First-principles data

the gas-phase dissociative electron attachment e⁻ + HfMeF3 → HfMeF2 + F⁻ by CCSD(T)//ωB97X-D3(BJ) (remark: not checked against measurements) => thermochemical threshold at 0 K 3.80 eV
gas-phase dissociative electron attachment e⁻ + SnMeI3 → SnI3 + CH3⁻ by ωB97M-V//ωB97X-D3(BJ) (remark: not checked against measurements) => thermochemical threshold at 0 K 2.60 eV
ion-pair production in the gas phase (e + VO2F → VOF⁺ + O⁻ + e) by ωB97M-V//ωB97X-D3(BJ) (remark: not checked against measurements; unsure, as CCSD(T) disagrees) => thermochemical threshold at 0 K 12.50 eV
dissociative electron attachment to gas-phase HfCl4(C2H4) producing HfCl4⁻ and C2H4 by r²SCAN-D4//ωB97X-D3(BJ) (remark: not checked against measurements) => thermochemical threshold at 0 K -0.95 eV
CO⁺ + MnH(CO) + 2e⁻ fragmentation channel of gas-phase MnH(CO)2 under electron impact by PBE0-D3(BJ)//ωB97X-D3(BJ) (remark: not checked against measurements; a ground state's spin is unsure) => thermochemical threshold at 0 K 14.73 eV
gas-phase ion-pair formation e⁻ + ZnH(NHtBu) → Zn(NHtBu)⁺ + H⁻ + e⁻ by r²SCAN-D4//ωB97X-D3(BJ) (remark: not checked against measurements) => thermochemical threshold at 0 K 10.10 eV
ion-pair production in the gas phase (e + WHCl2 → WHCl⁺ + Cl⁻ + e) by ωB97M-V//ωB97X-D3(BJ) (remark: not checked against measurements) => thermochemical threshold at 0 K 9.11 eV
gas-phase dissociative ionization e⁻ + Si(nBu)Cl2 → Si(nBu)Cl⁺ + Cl + 2 e⁻ by B2GP-PLYP-D3(BJ)//ωB97X-D3(BJ) (remark: not checked against measurements) => thermochemical threshold at 0 K 11.24 eV
the gas-phase dissociative ionization e⁻ + BF3(NHMe2) → BF3 + HNMe2⁺ + 2 e⁻ by B2GP-PLYP-D3(BJ)//ωB97X-D3(BJ) (remark: not checked against measurements) => thermochemical threshold at 0 K 9.34 eV
the gas-phase ion-pair formation e⁻ + C5Me5 → C9H12⁺ (SMILES CC1=C(C)C(C)=C(C)[C]1) + CH3⁻ + e⁻, parent molecule: pentamethylcyclopentadienyl radical by PBE0-D3(BJ)//ωB97X-D3(BJ) (remark: not checked against measurements; a ground state's spin is unsure) => thermochemical threshold at 0 K 11.57 eV
gas-phase dissociative ionization e⁻ + GaMe(tBu) → Ga(tBu)⁺ + CH3 + 2 e⁻ by r²SCAN-D4//ωB97X-D3(BJ) (remark: not checked against measurements) => thermochemical threshold at 0 K 8.14 eV
reaction GeFI3(g) + e⁻ → GeI3⁺(g) + F(g) + 2e⁻ by PBE0-D3(BJ)//ωB97X-D3(BJ) (remark: not checked against measurements) => thermochemical threshold at 0 K 12.22 eV
the gas-phase ion-pair formation e⁻ + Rh(thd)(CO)2 → Rh(CO)2⁻ + thd⁺ (rearranged) + e⁻, thd: 2,2,6,6-tetramethyl-3,5-heptanedionato by r²SCAN-D4//ωB97X-D3(BJ) (remark: not checked against measurements) => thermochemical threshold at 0 K 8.17 eV
loss of Br⁻ from BBrI2 on gas-phase electron attachment to leave neutral BI2 by r²SCAN-D4//ωB97X-D3(BJ) (remark: not checked against measurements) => thermochemical threshold at 0 K 0.72 eV
the gas-phase dissociative electron attachment e⁻ + Y(MeCp)2 → Y(MeCp)⁻ + MeCp by ωB97M-V//ωB97X-D3(BJ) (remark: not checked against measurements) => thermochemical threshold at 0 K 3.73 eV
gas-phase dissociative ionization e⁻ + SiF3(OPh) → SiF3⁺ + OPh + 2 e⁻ by ωB97M-V//ωB97X-D3(BJ) (remark: not checked against measurements) => thermochemical threshold at 0 K 13.61 eV
the gas-phase dissociative ionization e⁻ + BMe2(NEt2) → BMe2 + NEt2⁺ (rearranged) + 2 e⁻ by r²SCAN-D4//ωB97X-D3(BJ) (remark: not checked against measurements) => thermochemical threshold at 0 K 10.11 eV
C2H2(g) + e⁻ → CH⁻(g) + CH(g), parent molecule: acetylene by B2GP-PLYP-D3(BJ)//ωB97X-D3(BJ) (remark: not checked against measurements) => thermochemical threshold at 0 K 8.68 eV
gas-phase ion-pair formation e⁻ + SiH2Me → SiH2⁻ + CH3⁺ + e⁻ by ωB97M-V//ωB97X-D3(BJ) (remark: not checked against measurements) => thermochemical threshold at 0 K 11.42 eV
the gas-phase ion-pair formation e⁻ + SnMe3 → SnMe2⁺ + CH3⁻ + e⁻ by PBE0-D3(BJ)//ωB97X-D3(BJ) (remark: not checked against measurements) => thermochemical threshold at 0 K 9.33 eV
gas-phase ion-pair formation e⁻ + TiMe → Ti⁺ + CH3⁻ + e⁻ by r²SCAN-D4//ωB97X-D3(BJ) (remark: not checked against measurements) => thermochemical threshold at 0 K 9.02 eV
loss of Cl⁻ from SeO2Cl2 on gas-phase electron attachment to leave neutral SeO2Cl by ωB97M-V//ωB97X-D3(BJ) (remark: not checked against measurements) => thermochemical threshold at 0 K -1.59 eV
the gas-phase ion-pair formation e⁻ + tBuCHO → CH3C(CH2)(CH3)CHO⁺ (rearranged) + H⁻ + e⁻, parent molecule: 2,2-dimethylpropanal by r²SCAN-D4//ωB97X-D3(BJ) (remark: not checked against measurements) => thermochemical threshold at 0 K 10.05 eV
the gas-phase dissociative ionization e⁻ + InCl3(py) → InCl2(py) + Cl⁺ + 2 e⁻, py: pyridine by ωB97M-V//ωB97X-D3(BJ) (remark: not checked against measurements) => thermochemical threshold at 0 K 17.04 eV